Simulation summary

formula  case  theory  remark  result
a-InGaZnO$_4$  Zn atom (with a share of the trapped electrons; neighbours O at 1.96 and 2.00 Å; nearest metal Ga at 2.49 Å; 1.65 Å from the defect) at an O vacancy (charge 0; the missing O was bonded to 2 Ga and 2 Zn; nearest metals Ga at 1.4 Å, Zn at 1.6 Å, Zn at 2.3 Å, Ga at 2.4 Å and Zn at 3.5 Å)  HSE06 on r2SCAN geometries  such values missed their lab check; a learned potential made the glass  quadrupole coupling C_Q of ⁶⁷Zn 38.6 MHz; field-gradient asymmetry η 0.71
amorphous indium zinc oxide with an atomic In:Zn ratio of 1:3  Zn atom (bonded to 4 O; 3.27 Å from the defect) at interstitial H (charge -1; as a hydroxyl; nearest metals In at 2.4 Å, Zn at 2.5 Å, Zn at 2.6 Å, Zn at 2.8 Å and Zn at 2.9 Å)  r²SCAN  such values missed their lab check; a learned potential made the glass; it may ionize in a larger cell; metals trap two of the electrons, and in HSE06 such forms are almost never as stable as charge +1; includes a lasting rearrangement of the glass  quadrupole coupling C_Q of ⁶⁷Zn 19.0 MHz; field-gradient asymmetry η 0.87
amorphous In-Ga-Zn-O (In:Ga:Zn = 1:3:6)  Zn atom (bonded to 4 O; 3.97 Å from the defect) at interstitial H (charge -1; as H on metal; nearest metals Ga at 1.6 Å, Zn at 2.1 Å, In at 2.7 Å, Zn at 3.2 Å and Ga at 3.3 Å)  HSE06 on r2SCAN geometries  such values missed their lab check; a learned potential made the glass; usually not the lowest form at this charge; includes a lasting rearrangement of the glass  quadrupole coupling C_Q of ⁶⁷Zn -15.7 MHz